Calculated properties

LiBiCl4 (P21/c)
functional: r²SCAN+rVV10
frequency of the lowest-lying optic mode at the zone centre: -53 1/cm
highest phonon frequency at Γ with the non-analytical term correction: 352 1/cm

AgGaGeSe4 (I-4)
functional: r²SCAN+rVV10
frequency of the lowest-lying optic mode at the zone centre: 48 1/cm
highest phonon frequency at Γ with the non-analytical term correction: 292 1/cm

SmSCl (Pmmn)
functional: r²SCAN+rVV10
frequency of the lowest-lying optic mode at the zone centre: 29 1/cm
highest phonon frequency at Γ with the non-analytical term correction: 349 1/cm
lowest principal static relative permittivity: 6.40

TlAgTe (Pnma)
functional: r²SCAN+rVV10
frequency of the lowest-lying optic mode at the zone centre: 22 1/cm
highest phonon frequency at Γ with the non-analytical term correction: 137 1/cm

SrGaGe (P-6m2)
functional: r2SCAN meta-GGA
frequency of the lowest-lying optic mode at the zone centre: -56 1/cm
frequency of the highest optical mode at q = 0 neglecting LO–TO splitting: 261 1/cm

RbIO2F2 (Pca21)
functional: r²SCAN+rVV10
frequency of the lowest-lying optic mode at the zone centre: 17 1/cm
highest phonon frequency at Γ with the non-analytical term correction: 850 1/cm
mean infrared-active phonon frequency: 85 1/cm

ZnSb2 (Pna21)
functional: r²SCAN+rVV10
frequency of the lowest-lying optic mode at the zone centre: 40 1/cm
highest phonon frequency at Γ with the non-analytical term correction: 217 1/cm

RbPbCl3 (R3c)
functional: r²SCAN+rVV10
frequency of the lowest-lying optic mode at the zone centre: 49 1/cm
highest phonon frequency at Γ with the non-analytical term correction: 249 1/cm
mean infrared-active phonon frequency: 90 1/cm

LiScSe2 (R-3m)
functional: r²SCAN+rVV10
frequency of the lowest-lying optic mode at the zone centre: 132 1/cm
highest phonon frequency at Γ with the non-analytical term correction: 344 1/cm

Zr2Te4O11Cl2 (P-1)
functional: r²SCAN+rVV10
frequency of the lowest-lying optic mode at the zone centre: 49 1/cm
highest phonon frequency at Γ with the non-analytical term correction: 942 1/cm
lowest principal static relative permittivity: 10.98

LiPaP2 (P21/c)
functional: r²SCAN+rVV10
frequency of the lowest-lying optic mode at the zone centre: 77 1/cm
highest phonon frequency at Γ with the non-analytical term correction: 500 1/cm

NaLiAs2Te4 (R-3m)
functional: r²SCAN+rVV10
frequency of the lowest-lying optic mode at the zone centre: 28 1/cm
highest phonon frequency at Γ with the non-analytical term correction: 293 1/cm

LuTeI (P3m1)
functional: r²SCAN+rVV10
frequency of the lowest-lying optic mode at the zone centre: 75 1/cm
highest phonon frequency at Γ with the non-analytical term correction: 169 1/cm

Mg3Ag12Cd3Al2 (R32)
functional: r2SCAN meta-GGA
frequency of the lowest-lying optic mode at the zone centre: 47 1/cm
frequency of the highest optical mode at q = 0 neglecting LO–TO splitting: 286 1/cm

Zn2P2S6 (C2/m)
functional: r²SCAN+D4
frequency of the lowest-lying optic mode at the zone centre: 56 1/cm
highest phonon frequency at Γ with the non-analytical term correction: 602 1/cm
lowest principal static relative permittivity: 4.87

Tl2Se3Cl2 (C2)
functional: r²SCAN+rVV10
frequency of the lowest-lying optic mode at the zone centre: 25 1/cm
highest phonon frequency at Γ with the non-analytical term correction: 256 1/cm